Calculations on the (100) surface of TaRhNiCu [I-4m2] (5.7 Å film) with WC yield an average DOS within approximately ±0.2 eV of the Fermi level of 0.968 states/eV per atom.
With DFT-PBEsol, we obtain for the tetragonal ZrCuGe(001) surface [P4/nmm, No. 129] (6.7 Å film) an average DOS within approximately ±0.2 eV of the Fermi level of 0.902 states/eV per atom.
Calculations on the trigonal Mo2Zn(10-10) surface [P-3m1, No. 164] (19.1 Å film) with MS1 yield an average DOS within approximately ±0.2 eV of the Fermi level of 0.596 states/eV per atom.
Calculations on the tetragonal Zr4GeSi(101) surface [P4/mcc, No. 124] (6.2 Å film) with HISS yield an average DOS within approximately ±0.2 eV of the Fermi level of 0.534 states/eV per atom.
Calculations on monoclinic Hf4S [P2/c, No. 13] with DFT-HSE06 yield an average DOS within approximately ±0.2 eV of the Fermi level of 0.382 states/eV per atom.
With BEEF-vdW, we obtain for the tetragonal SrAgIn2Sn(100) surface [I4mm, No. 107] (4.6 Å film) an average DOS within approximately ±0.2 eV of the Fermi level of 0.583 states/eV per atom.
Calculations on the (100) surface of orthorhombic uranous-uranic oxide (U3O8) [Cmmm, No. 65] (6.9 Å film) with DFT-PBEsol (remark: doubtful) yield an average DOS within approximately ±0.2 eV of the Fermi level of 1.215 states/eV per atom and a degree of spin polarisation around EF of 98.73 %.
Calculations on the (001) surface of VMo2 [I4/mmm] (18.4 Å film) with DFT (LDA) yield an average DOS within approximately ±0.2 eV of the Fermi level of 1.031 states/eV per atom.
Calculations on the rhombohedral YScPd4Sn2(11-20) surface [R-3m, No. 166] (6.9 Å film) with r²SCAN+SOC yield an average DOS within approximately ±0.2 eV of the Fermi level of 0.439 states/eV per atom.
Calculations on the monoclinic Ca2Au2Al(100) surface [C2/c, No. 15] (4.9 Å film) with DFT-HSE06 (remark: doubtful) yield an average DOS within approximately ±0.2 eV of the Fermi level of 0.534 states/eV per atom.
Calculations on the (100) surface of Ti2IrSi2 [P4/mbm] (9.1 Å film) with DFT-PBEsol yield an average DOS within approximately ±0.2 eV of the Fermi level of 0.525 states/eV per atom.
Calculations on the (110) surface of Fe4Co3Pd [I41/amd] (4.1 Å film) with DFT-r2SCAN yield an average DOS within approximately ±0.2 eV of the Fermi level of 0.623 states/eV per atom, a degree of spin polarisation around EF of -57.70 % and a largest local spin magnetic moment μ_spin of 3.242 μB.
With DFT-HSE06, we obtain for the tetragonal Sc4Ru3Fe(100) surface [I4/mmm, No. 139] (4.5 Å film) (remark: doubtful) an average DOS within approximately ±0.2 eV of the Fermi level of 0.484 states/eV per atom and a degree of spin polarisation around EF of -14.48 %.
With DFT-HSE06, we obtain for the cubic AgAuSn(110) surface [F-43m, No. 216] (11.3 Å film) (remark: doubtful) an average DOS within approximately ±0.2 eV of the Fermi level of 0.411 states/eV per atom.
With r²SCAN+D3(BJ)-ATM, we obtain for the tetragonal Cu8Al(100) surface [I4/mmm, No. 139] (7.6 Å film) (remark: doubtful) an average DOS within approximately ±0.2 eV of the Fermi level of 0.279 states/eV per atom.
With DFT-r2SCAN, we obtain for the (11-20) surface of YAuSi [P63mc] (8.5 Å film) (remark: doubtful) an average DOS within approximately ±0.2 eV of the Fermi level of 0.244 states/eV per atom.